Simulation summary

PET-OMat-S (machine-learned potential) predicts that Mn substituting for Co (next to 4 Co and 8 Pt) in FeCo3Pt4 in I4/mmm (1 in 12) has a substitution energy of -0.57 eV.
DFT (PBEsol) gives a Lu_Y center (8-fold site) in hexagonal Y5Ge3O in P63/mcm (substitution level 1/20) a substitution energy of 0.03 eV.
HSE06 hybrid DFT gives a Cd_Zr center in WC-type zirconium monotelluride (substitution level 1/18) a substitution energy of 3.03 eV.
r2SCAN meta-GGA gives a Zr_Y center in C15 YCo2 (substitution level 1/8) a substitution energy of -0.23 eV.